Calculated properties

Q: What does DFT (r2SCAN) give for an In atom (bonded to 6 O; 3.55 Å from the defect) at interstitial H (charge -1; as H on metal; nearest metals Zn at 1.6 Å, Ga at 1.7 Å, Zn at 3.0 Å, Zn at 3.2 Å and Ga at 3.3 Å) in amorphous InGaZnO4 (remark: not checked against measurements; a learned potential made the glass; usually not the lowest form at this charge; without the cell's charged background, about 0.2 eV higher per unit of positive charge; with the core hole its sign may differ)?
A: The In 1s binding energy shift in the initial-state approximation, relative to the In mean in the pristine film is -0.20 eV and the In 1s BE shift (initial state only, same atom, defective minus pristine) is -0.01 eV.

Q: What does DFT (r2SCAN) give for an In atom (bonded to 5 O; to 6 O without the defect; 2.77 Å from the defect) at an O vacancy (charge +2; the missing O was bonded to 3 In and 1 Ga; nearest metals Ga at 1.6 Å, In at 2.1 Å, In at 2.5 Å, In at 2.8 Å and In at 3.3 Å) in In-Ga-Zn oxide (amorphous, 4:1:1 metal atomic ratio) (remark: not checked against measurements; a learned potential made the glass; without the cell's charged background, about 0.2 eV higher per unit of positive charge; with the core hole its sign may differ)?
A: The In 1s binding energy shift in the initial-state approximation, relative to the In mean in the pristine film is -0.09 eV and the In 1s BE shift (initial state only, same atom, defective minus pristine) is 0.01 eV.

Task: estimate the DFT (r2SCAN) result for an In atom (bonded to 6 O; 2.71 Å from the defect) at interstitial H (charge -1; as a hydroxyl; nearest metals Zn at 2.2 Å, In at 2.5 Å, In at 2.7 Å, Ga at 3.3 Å and Ga at 3.3 Å) in In-Ga-Zn oxide (amorphous, 3:1:2 metal atomic ratio) (remark: not checked against measurements; a learned potential made the glass; the structure isn't a minimum in HSE06; it may ionize in a larger cell; metals trap two of the electrons, and in HSE06 such forms are almost never as stable as charge +1; includes a lasting rearrangement of the glass; without the cell's charged background, about 0.2 eV higher per unit of positive charge; with the core hole its sign may differ).
Answer: In 1s binding energy shift in the initial-state approximation, relative to the In mean in the pristine film 0.34 eV and In 1s BE shift (initial state only, same atom, defective minus pristine) 0.57 eV

Task: estimate the DFT (r2SCAN) result for an In atom (bonded to 6 O; 2.32 Å from the defect) at an O vacancy (charge 0; the missing O was bonded to 2 In and 2 Ga; nearest metals In at 1.9 Å, Ga at 2.2 Å, In at 2.3 Å, Ga at 2.4 Å and In at 2.9 Å) in In-Ga-Zn oxide (amorphous, 3:2:1 metal atomic ratio) (remark: not checked against measurements; a learned potential made the glass; with the core hole its sign may differ).
Answer: In 1s binding energy shift in the initial-state approximation, relative to the In mean in the pristine film 0.65 eV and In 1s BE shift (initial state only, same atom, defective minus pristine) 0.50 eV

Task: estimate the DFT (r2SCAN) result for an In atom (neighbours O at 2.02, 2.13, 2.17, 2.26 and 2.31 Å; H at 1.92 Å; nearest metal Ga at 3.10 Å; 1.92 Å from the defect) at an O vacancy holding one H (charge +1; as H on metal; the missing O was bonded to 3 In and 1 Zn; nearest metals In at 2.1 Å, In at 2.3 Å, Zn at 2.3 Å, In at 2.4 Å and Zn at 3.2 Å) in In-Ga-Zn oxide (amorphous, 4:2:3 metal atomic ratio) (remark: not checked against measurements; a learned potential made the glass; without the cell's charged background, about 0.2 eV higher per unit of positive charge; with the core hole its sign may differ).
Answer: In 1s binding energy shift in the initial-state approximation, relative to the In mean in the pristine film 0.06 eV and In 1s BE shift (initial state only, same atom, defective minus pristine) 0.37 eV

Q: What does DFT (r2SCAN) give for an In atom (bonded to 6 O; 3.56 Å from the defect) at interstitial H (charge -1; as a hydroxyl; nearest metals Ga at 2.3 Å, In at 2.4 Å, In at 2.6 Å, Zn at 2.7 Å and In at 2.9 Å) in In-Ga-Zn oxide (amorphous, 2:1:2 metal atomic ratio) (remark: not checked against measurements; a learned potential made the glass; metals trap two of the electrons, and in HSE06 such forms are almost never as stable as charge +1; without the cell's charged background, about 0.2 eV higher per unit of positive charge; with the core hole its sign may differ)?
A: The In 1s binding energy shift in the initial-state approximation, relative to the In mean in the pristine film is 0.12 eV and the In 1s BE shift (initial state only, same atom, defective minus pristine) is -0.06 eV.

Task: estimate the DFT (r2SCAN) result for an In atom (neighbours O at 2.06, 2.06, 2.06, 2.10 and 2.40 Å; nearest metal In at 3.17 Å; 2.39 Å from the defect) at an O vacancy (charge +2; the missing O was bonded to 3 In; nearest metals In at 1.7 Å, In at 2.3 Å, In at 2.4 Å, In at 3.1 Å and In at 3.3 Å) in In-Ga-Zn oxide (amorphous, 10:1:1 metal atomic ratio) (remark: not checked against measurements; a learned potential made the glass; includes a lasting rearrangement of the glass; without the cell's charged background, about 0.2 eV higher per unit of positive charge; with the core hole its sign may differ).
Answer: In 1s binding energy shift in the initial-state approximation, relative to the In mean in the pristine film -0.05 eV and In 1s BE shift (initial state only, same atom, defective minus pristine) 0.38 eV

Q: What does DFT (r2SCAN) give for an In atom (bonded to 5 O; to 6 O without the defect; 2.34 Å from the defect) at an O vacancy holding one H (charge +1; as H on metal; the missing O was bonded to 2 In and 2 Zn; nearest metals Zn at 1.8 Å, Zn at 2.0 Å, In at 2.3 Å, In at 2.6 Å and Ga at 3.4 Å) in In-Ga-Zn oxide (amorphous, 2:1:1 metal atomic ratio) (remark: not checked against measurements; a learned potential made the glass; without the cell's charged background, about 0.2 eV higher per unit of positive charge; with the core hole its sign may differ)?
A: The In 1s binding energy shift in the initial-state approximation, relative to the In mean in the pristine film is 0.43 eV and the In 1s BE shift (initial state only, same atom, defective minus pristine) is 0.52 eV.

Q: What does DFT (r2SCAN) give for an In atom (bonded to 5 O and 1 H; to 6 O without the defect; 2.05 Å from the defect) at an O vacancy holding one H (charge -1; as H on metal; the missing O was bonded to 3 In and 1 Ga; nearest metals In at 2.1 Å, Ga at 2.2 Å, In at 2.5 Å, In at 2.7 Å and In at 3.7 Å) in a-InGaO (In:Ga = 3:1) (remark: not checked against measurements; a learned potential made the glass; it may ionize in a larger cell; metals trap two of the electrons, and in HSE06 such forms are almost never as stable as charge +1; without the cell's charged background, about 0.2 eV higher per unit of positive charge; with the core hole its sign may differ)?
A: The In 1s binding energy shift in the initial-state approximation, relative to the In mean in the pristine film is 0.49 eV and the In 1s BE shift (initial state only, same atom, defective minus pristine) is 0.09 eV.

Q: What does DFT (r2SCAN) give for an In atom (neighbours O at 2.13, 2.22, 2.30, 2.36, 2.36 and 2.54 Å; H at 1.95 Å; nearest metal Ga at 3.19 Å; 1.95 Å from the defect) at an O vacancy holding two H (charge 0; as two H on metals; the missing O was bonded to 1 In and 2 Ga; nearest metals Ga at 1.9 Å, Ga at 2.0 Å, In at 2.2 Å, In at 3.2 Å and Ga at 3.2 Å) in a-InGaO (In:Ga = 1:1) (remark: not checked against measurements; a learned potential made the glass; with the core hole its sign may differ)?
A: The In 1s binding energy shift in the initial-state approximation, relative to the In mean in the pristine film is 0.54 eV and the In 1s BE shift (initial state only, same atom, defective minus pristine) is 0.32 eV.

Task: estimate the DFT (r2SCAN) result for an In atom (neighbours O at 2.17, 2.17, 2.19, 2.21, 2.21 and 2.24 Å; nearest metal Zn at 2.97 Å) in In-Ga-Zn oxide (amorphous, 1:3:6 metal atomic ratio) (defect-free, melt-quenched sample 1) (remark: not checked against measurements; a learned potential made the glass).
Answer: In 1s binding energy shift in the initial-state approximation, relative to the In mean in the pristine film -0.15 eV

Task: estimate the DFT (r2SCAN) result for an In atom (bonded to 5 O; 2.84 Å from the defect) at interstitial H (charge +1; as a hydroxyl; nearest metals Ga at 2.4 Å, Ga at 2.6 Å, In at 2.8 Å, Zn at 3.1 Å and In at 3.3 Å) in In-Ga-Zn oxide (amorphous, 1:1:2 metal atomic ratio) (remark: not checked against measurements; a learned potential made the glass; without the cell's charged background, about 0.2 eV higher per unit of positive charge; with the core hole its sign may differ).
Answer: In 1s binding energy shift in the initial-state approximation, relative to the In mean in the pristine film 0.32 eV and In 1s BE shift (initial state only, same atom, defective minus pristine) 0.37 eV